First-principles data

formula, case, method, remark, result
amorphous indium zinc oxide with an atomic In:Zn ratio of 2:1, "O atom (of a hydroxyl; neighbours In at 2.19 Å (which has 6 O), In at 2.22 Å (6 O), In at 2.25 Å (6 O); H at 1.012 Å; 1.01 Å from the defect) at interstitial H (charge +1; as a hydroxyl; nearest metals In at 2.6 Å, In at 2.7 Å, In at 2.8 Å, In at 2.9 Å and In at 3.0 Å)", r²SCAN with a full core hole, such values missed their lab check; a learned potential made the glass, "O K-edge XANES onset shift (same atom, with defect minus without) 1.60 eV; E_centroid(with defect) − E_centroid(without defect) for the same atom's O K-edge absorption 1.37 eV"
"amorphous multicomponent oxide with In, Ga and Zn cations in a mole ratio of 4:1:1", "O atom (neighbours Ga at 1.89 Å (which has 4 O), Ga at 1.89 Å (4 O), In at 2.27 Å (5 O), In at 2.28 Å (6 O); 2.49 Å from the defect) at an O vacancy (charge +2; the missing O was bonded to 3 In and 1 Ga; nearest metals Ga at 2.3 Å, In at 2.6 Å, In at 2.6 Å, In at 2.6 Å and Zn at 2.7 Å)", r²SCAN with a full core hole, such values missed their lab check; a learned potential made the glass, "O K-edge XANES onset shift (same atom, with defect minus without) -0.37 eV; E_centroid(with defect) − E_centroid(without defect) for the same atom's O K-edge absorption -0.19 eV"
amorphous indium gallium oxide with an atomic In:Ga ratio of 1:2, "O atom (neighbours Ga at 1.84 Å (which has 4 O), Ga at 1.90 Å (4 O), Ga at 1.93 Å (4 O); 3.87 Å from the defect) at an O vacancy (charge +2; the missing O was bonded to 2 In and 1 Ga; nearest metals Ga at 2.2 Å, In at 2.5 Å, Ga at 2.5 Å, In at 2.9 Å and In at 3.5 Å)", LAK with a full core hole on r²SCAN geometries, such values missed their lab check; a learned potential made the glass, "O K-edge XANES onset shift (same atom, with defect minus without) 0.54 eV; E_centroid(with defect) − E_centroid(without defect) for the same atom's O K-edge absorption -0.09 eV"
amorphous gallium zinc oxide with an atomic Ga:Zn ratio of 5:1, "O atom (neighbours Ga at 1.87 Å (which has 4 O), Ga at 1.96 Å (5 O), Ga at 2.00 Å (4 O), Ga at 2.25 Å (5 O); 2.92 Å from the defect) at an O vacancy (charge +2; the missing O was bonded to 3 Ga; nearest metals Ga at 2.3 Å, Ga at 2.3 Å, Ga at 2.9 Å, Ga at 3.0 Å and Zn at 3.3 Å)", LAK with a full core hole on r²SCAN geometries, such values missed their lab check; a learned potential made the glass; includes a lasting rearrangement of the glass, "O K-edge XANES onset shift (same atom, with defect minus without) -0.92 eV; E_centroid(with defect) − E_centroid(without defect) for the same atom's O K-edge absorption 0.05 eV"
amorphous In-Ga oxide (In:Ga = 1:1), "O atom (of a hydroxyl; neighbours Ga at 1.88 Å (which has 4 O), In at 2.12 Å (6 O); H at 0.994 Å; 0.99 Å from the defect) at interstitial H (charge +1; as a hydroxyl; nearest metals Ga at 2.5 Å, In at 2.7 Å, In at 2.7 Å, Ga at 2.8 Å and In at 3.1 Å)", r²SCAN with a full core hole, such values missed their lab check; a learned potential made the glass, "O K-edge XANES onset shift (same atom, with defect minus without) 1.79 eV; E_centroid(with defect) − E_centroid(without defect) for the same atom's O K-edge absorption 1.19 eV"
amorphous Ga-Zn oxide (Ga:Zn = 1:5), "O atom (neighbours Zn at 2.00 Å (which has 4 O), Zn at 2.01 Å (4 O), Zn at 2.05 Å (4 O), Zn at 2.06 Å (4 O); 2.86 Å from the defect) at an O vacancy (charge +2; the missing O was bonded to 1 Ga and 3 Zn; nearest metals Zn at 2.2 Å, Zn at 2.4 Å, Zn at 2.8 Å, Ga at 2.9 Å and Ga at 3.1 Å)", r²SCAN with half a core hole, such values missed their lab check; a learned potential made the glass; includes a lasting rearrangement of the glass, "O K-edge XANES onset shift (same atom, with defect minus without) 0.05 eV; E_centroid(with defect) − E_centroid(without defect) for the same atom's O K-edge absorption -0.14 eV"
amorphous indium gallium oxide with an atomic In:Ga ratio of 1:5, "O atom (of a hydroxyl; neighbours Ga at 1.83 Å (which has 4 O), Ga at 2.07 Å (5 O); H at 0.983 Å; 0.98 Å from the defect) at interstitial H (charge +1; as a hydroxyl; nearest metals Ga at 2.3 Å, Ga at 2.6 Å, Ga at 2.6 Å, Ga at 2.7 Å and Ga at 2.9 Å)", r²SCAN with half a core hole, such values missed their lab check; a learned potential made the glass, "O K-edge XANES onset shift (same atom, with defect minus without) 2.07 eV; E_centroid(with defect) − E_centroid(without defect) for the same atom's O K-edge absorption 1.16 eV"
"amorphous multicomponent oxide with In, Ga and Zn cations in a mole ratio of 1:2:1", "O atom (of a hydroxyl; neighbours Ga at 1.93 Å (which has 5 O), Ga at 1.94 Å (4 O); H at 0.970 Å; 0.97 Å from the defect) at interstitial H (charge +1; as a hydroxyl; nearest metals Ga at 2.5 Å, Ga at 2.5 Å, Zn at 2.9 Å, In at 3.0 Å and In at 3.9 Å)", LAK with a full core hole on r²SCAN geometries, such values missed their lab check; a learned potential made the glass, "O K-edge XANES onset shift (same atom, with defect minus without) 1.61 eV; E_centroid(with defect) − E_centroid(without defect) for the same atom's O K-edge absorption 0.84 eV"
"amorphous multicomponent oxide with In, Ga and Zn cations in a mole ratio of 1:3:2", "O atom (of a hydroxyl; neighbours Zn at 1.95 Å (which has 5 O), In at 2.10 Å (6 O); H at 0.983 Å; 0.98 Å from the defect) at interstitial H (charge +1; as a hydroxyl; nearest metals Zn at 2.3 Å, In at 2.6 Å, Ga at 2.8 Å, Zn at 2.9 Å and Ga at 2.9 Å)", LAK with a full core hole on r²SCAN geometries, such values missed their lab check; a learned potential made the glass; includes a lasting rearrangement of the glass, "O K-edge XANES onset shift (same atom, with defect minus without) 1.98 eV; E_centroid(with defect) − E_centroid(without defect) for the same atom's O K-edge absorption 0.68 eV"
amorphous gallium zinc oxide with an atomic Ga:Zn ratio of 1:2, "O atom (of a hydroxyl; neighbours Zn at 1.93 Å (which has 4 O), Zn at 2.01 Å (4 O); H at 0.970 Å; 0.97 Å from the defect) at interstitial H (charge +1; as a hydroxyl; nearest metals Zn at 2.5 Å, Zn at 2.7 Å, Zn at 2.8 Å, Ga at 2.8 Å and Ga at 3.1 Å)", LAK with a full core hole on r²SCAN geometries, such values missed their lab check; a learned potential made the glass; includes a lasting rearrangement of the glass, "O K-edge XANES onset shift (same atom, with defect minus without) 1.42 eV; E_centroid(with defect) − E_centroid(without defect) for the same atom's O K-edge absorption 0.85 eV"
amorphous In-Ga-Zn oxide (In:Ga:Zn = 5:1:3), "O atom (neighbours Zn at 1.98 Å (which has 4 O), In at 2.19 Å (5 O), In at 2.30 Å (4 O), In at 2.34 Å (6 O); 3.65 Å from the defect) at an O vacancy (charge 0; the missing O was bonded to 2 In and 2 Zn; nearest metals Zn at 1.5 Å, In at 1.9 Å, In at 2.0 Å, Zn at 2.9 Å and Zn at 3.5 Å)", LAK with a full core hole on r²SCAN geometries, such values missed their lab check; a learned potential made the glass; the structure isn't a minimum in HSE06, "O K-edge XANES onset shift (same atom, with defect minus without) -0.22 eV; E_centroid(with defect) − E_centroid(without defect) for the same atom's O K-edge absorption 0.07 eV"
amorphous indium gallium oxide with an atomic In:Ga ratio of 2:1, "O atom (neighbours Ga at 1.89 Å (which has 6 O), In at 2.23 Å (6 O), In at 2.26 Å (6 O), In at 2.28 Å (4 O); 3.51 Å from the defect) at an O vacancy (charge 0; the missing O was bonded to 2 In and 2 Ga; nearest metals In at 1.7 Å, Ga at 1.7 Å, In at 2.1 Å, Ga at 2.9 Å and Ga at 3.6 Å)", r²SCAN with a full core hole, such values missed their lab check; a learned potential made the glass; includes a lasting rearrangement of the glass, "O K-edge XANES onset shift (same atom, with defect minus without) -0.48 eV; E_centroid(with defect) − E_centroid(without defect) for the same atom's O K-edge absorption 0.13 eV"
"amorphous multicomponent oxide with In, Ga and Zn cations in a mole ratio of 2:1:2", "O atom (neighbours Ga at 1.89 Å (which has 5 O), Zn at 1.90 Å (4 O), Zn at 1.91 Å (5 O); 3.95 Å from the defect) at an O vacancy (charge 0; the missing O was bonded to 1 In and 3 Zn; nearest metals Zn at 1.5 Å, In at 1.9 Å, Zn at 2.3 Å, Zn at 2.5 Å and Zn at 3.7 Å)", r²SCAN with a full core hole, such values missed their lab check; a learned potential made the glass, "O K-edge XANES onset shift (same atom, with defect minus without) 0.12 eV; E_centroid(with defect) − E_centroid(without defect) for the same atom's O K-edge absorption 0.42 eV"
amorphous In-Ga-Zn oxide (In:Ga:Zn = 2:1:3), "O atom (neighbours Ga at 1.88 Å (which has 5 O), Zn at 2.02 Å (5 O), In at 2.21 Å (6 O), In at 2.38 Å (4 O); 3.44 Å from the defect) at an O vacancy (charge 0; the missing O was bonded to 1 In, 1 Ga and 2 Zn; nearest metals Zn at 1.7 Å, In at 1.7 Å, Ga at 2.0 Å, Zn at 2.4 Å and Zn at 3.5 Å)", r²SCAN with half a core hole, such values missed their lab check; a learned potential made the glass; it may ionize in a larger cell; includes a lasting rearrangement of the glass, "O K-edge XANES onset shift (same atom, with defect minus without) -0.51 eV; E_centroid(with defect) − E_centroid(without defect) for the same atom's O K-edge absorption -0.21 eV"
amorphous In2O3, "O atom (of a hydroxyl; neighbours In at 2.10 Å (which has 6 O), In at 2.27 Å (6 O), In at 2.48 Å (7 O); H at 0.973 Å; 0.97 Å from the defect) at interstitial H (charge +1; as a hydroxyl; nearest metals In at 2.4 Å, In at 2.4 Å, In at 2.5 Å, In at 2.7 Å and In at 3.5 Å)", r²SCAN with half a core hole, such values missed their lab check; a learned potential made the glass; the structure isn't a minimum in HSE06, "O K-edge XANES onset shift (same atom, with defect minus without) 2.26 eV; E_centroid(with defect) − E_centroid(without defect) for the same atom's O K-edge absorption 1.41 eV"
"amorphous multicomponent oxide with In, Ga and Zn cations in a mole ratio of 3:1:1", "O atom (neighbours In at 2.12 Å (which has 4 O), In at 2.13 Å (4 O), In at 2.28 Å (6 O), In at 2.40 Å (6 O); 2.31 Å from the defect) at an O vacancy (charge +2; the missing O was bonded to 2 In and 2 Zn; nearest metals Zn at 2.1 Å, In at 2.2 Å, In at 2.4 Å, Zn at 3.1 Å and In at 3.8 Å)", r²SCAN with a full core hole, such values missed their lab check; a learned potential made the glass, "O K-edge XANES onset shift (same atom, with defect minus without) -0.66 eV; E_centroid(with defect) − E_centroid(without defect) for the same atom's O K-edge absorption -0.34 eV"
amorphous gallium zinc oxide with an atomic Ga:Zn ratio of 1:1, "O atom (of a hydroxyl; neighbours Ga at 1.89 Å (which has 4 O), Ga at 2.15 Å (5 O); H at 0.999 Å; 1.0 Å from the defect) at interstitial H (charge +1; as a hydroxyl; nearest metals Ga at 2.4 Å, Zn at 2.6 Å, Zn at 2.6 Å, Ga at 2.6 Å and Zn at 2.7 Å)", LAK with a full core hole on r²SCAN geometries, such values missed their lab check; a learned potential made the glass, "O K-edge XANES onset shift (same atom, with defect minus without) 1.59 eV; E_centroid(with defect) − E_centroid(without defect) for the same atom's O K-edge absorption 1.10 eV"
"amorphous multicomponent oxide with In, Ga and Zn cations in a mole ratio of 1:4:1", "O atom (of a hydroxyl; neighbours Ga at 2.08 Å (which has 5 O), In at 2.18 Å (5 O), In at 2.38 Å (6 O); H at 0.989 Å; 0.99 Å from the defect) at interstitial H (charge +1; as a hydroxyl; nearest metals Ga at 2.4 Å, Zn at 2.5 Å, In at 2.6 Å, In at 2.8 Å and Zn at 3.4 Å)", r²SCAN with half a core hole, such values missed their lab check; a learned potential made the glass, "O K-edge XANES onset shift (same atom, with defect minus without) 2.12 eV; E_centroid(with defect) − E_centroid(without defect) for the same atom's O K-edge absorption 1.26 eV"
"amorphous multicomponent oxide with In, Ga and Zn cations in a mole ratio of 2:3:1", "O atom (of a hydroxyl; neighbours In at 2.18 Å (which has 6 O), In at 2.35 Å (6 O), In at 2.36 Å (6 O); H at 0.974 Å; 0.97 Å from the defect) at interstitial H (charge +1; as a hydroxyl; nearest metals In at 2.7 Å, In at 2.8 Å, In at 2.9 Å, In at 2.9 Å and In at 3.0 Å)", LAK with a full core hole on r²SCAN geometries, such values missed their lab check; a learned potential made the glass, "O K-edge XANES onset shift (same atom, with defect minus without) 2.43 eV; E_centroid(with defect) − E_centroid(without defect) for the same atom's O K-edge absorption 1.05 eV"
amorphous InGaZnO4 of low density (5.53 g/cm³), "O atom (of a hydroxyl; neighbours Zn at 2.05 Å (which has 4 O), In at 2.16 Å (6 O), In at 2.57 Å (6 O); H at 0.968 Å; 0.97 Å from the defect) at interstitial H (charge +1; as a hydroxyl; nearest metals Zn at 2.4 Å, In at 2.6 Å, In at 2.7 Å, Ga at 2.9 Å and In at 3.4 Å)", r²SCAN with half a core hole, such values missed their lab check; a learned potential made the glass; includes a lasting rearrangement of the glass, "O K-edge XANES onset shift (same atom, with defect minus without) 2.15 eV; E_centroid(with defect) − E_centroid(without defect) for the same atom's O K-edge absorption 1.70 eV"
"amorphous multicomponent oxide with In, Ga and Zn cations in a mole ratio of 3:2:1", "O atom (neighbours Ga at 1.86 Å (which has 4 O), Ga at 1.94 Å (5 O), Zn at 2.05 Å (5 O), In at 2.36 Å (6 O); 2.26 Å from the defect) at an O vacancy (charge +2; the missing O was bonded to 1 In, 2 Ga and 1 Zn; nearest metals In at 2.3 Å, Ga at 2.3 Å, Ga at 2.4 Å, Zn at 2.9 Å and Ga at 3.0 Å)", r²SCAN with a full core hole, such values missed their lab check; a learned potential made the glass, "O K-edge XANES onset shift (same atom, with defect minus without) -0.32 eV; E_centroid(with defect) − E_centroid(without defect) for the same atom's O K-edge absorption -0.01 eV"
"amorphous multicomponent oxide with In, Ga and Zn cations in a mole ratio of 1:1:2", "O atom (of a hydroxyl; neighbours Zn at 2.09 Å (which has 4 O), In at 2.16 Å (6 O), In at 2.32 Å (5 O); H at 0.995 Å; 1.0 Å from the defect) at interstitial H (charge +1; as a hydroxyl; nearest metals Zn at 2.5 Å, Zn at 2.5 Å, In at 2.7 Å, In at 2.7 Å and In at 2.7 Å)", LAK with a full core hole on r²SCAN geometries, such values missed their lab check; a learned potential made the glass; includes a lasting rearrangement of the glass, "O K-edge XANES onset shift (same atom, with defect minus without) 1.74 eV; E_centroid(with defect) − E_centroid(without defect) for the same atom's O K-edge absorption 0.94 eV"
amorphous In-Zn oxide (In:Zn = 1:3), O atom (of those within 4 Å) whose 1s level changes most at an O vacancy (charge +2), r²SCAN with half a core hole, such values missed their lab check; a learned potential made the glass; some sites include a lasting rearrangement of the glass, "mean shift of the O K-edge absorption onset for the 8 sites coordinated by 2 In and 2 Zn, relative to the same atom in the defect-free structure -0.18 eV; mean shift of the O K-edge absorption onset for the 14 sites coordinated by 1 In and 3 Zn, relative to the same atom in the defect-free structure 0.06 eV; averaged shift in the absorption threshold energy of the O K edge relative to the same atom without the defect, 8 sites bonded to 4 Zn -0.31 eV; change in centroid energy of an atom's O K-edge absorption on introducing the defect, average of 34 sites -0.12 eV; change in centroid energy of an atom's O K-edge absorption on introducing the defect, lowest of 34 sites -1.16 eV; O K-edge absorption centroid shift relative to the same atom without the defect, maximum over 34 sites 0.52 eV"
amorphous indium gallium oxide with an atomic In:Ga ratio of 3:1, "O atom (of a hydroxyl; neighbours In at 2.18 Å (which has 6 O), In at 2.20 Å (6 O), In at 2.24 Å (6 O); H at 1.022 Å; 1.02 Å from the defect) at interstitial H (charge +1; as a hydroxyl; nearest metals In at 2.4 Å, In at 2.4 Å, In at 2.8 Å, In at 2.9 Å and In at 2.9 Å)", r²SCAN with a full core hole, such values missed their lab check; a learned potential made the glass, "O K-edge XANES onset shift (same atom, with defect minus without) 1.31 eV; E_centroid(with defect) − E_centroid(without defect) for the same atom's O K-edge absorption 1.50 eV"